{"compound": "Zn₂SnO₄ (P₄₁₂₂) with a 6.25% Ti fraction on the Sn sublattice (7.7×10²⁰ cm⁻³)", "system": "neutral dopants in a periodic supercell, undoped r2SCAN lattice parameters, without SOC", "method": "r2SCAN", "remark": "not checked against measurements", "center of the conduction-band Ti d level relative to the valence band edge [eV]": 3.49, "lower edge of the Ti d level in the conduction band relative to the VBM [eV]": 3.27, "E_max(Ti d level in CB) − Ev [eV]": 3.82, "Ti d-level filling in the conduction band [%]": 0.0, "Ti character of the Ti d level in the conduction band [%]": 71}
{"compound": "Si3Ge (P-4m2) with Ti on 2.08% of the Si sites (7.5×10²⁰ cm⁻³)", "system": "ordered alloy, periodic array of neutral dopants, site beside 2 Si and 2 Ge, at the undoped r2SCAN lattice, no spin-orbit coupling", "method": "r2SCAN", "remark": "not checked against measurements", "center of the conduction-band Ti d level relative to the valence band edge [eV]": 1.24, "lower edge of the Ti d level in the conduction band relative to the VBM [eV]": 0.73, "E_max(Ti d level in CB) − Ev [eV]": 2.34, "Ti d-level filling in the conduction band [%]": 0.0, "Ti character of the Ti d level in the conduction band [%]": 54}